Rh3Sn2Ge in P-62m was studied in r2SCAN, where its shear modulus of elasticity equals 68 GPa and its tensile modulus equals 176 GPa. Within r2SCAN, K4Zn2Sn12Ge9 in P42/mmc is found to have a shear modulus of elasticity of 26 GPa and a tensile modulus of 65 GPa. Cu5Zn4Al in P4/m was studied in r2SCAN, where its shear modulus of elasticity equals 47 GPa and its tensile modulus equals 127 GPa. Within r2SCAN, Sr2AlIrO6 in Fm-3m is found to have a shear modulus of elasticity of 101 GPa and a tensile modulus of 257 GPa.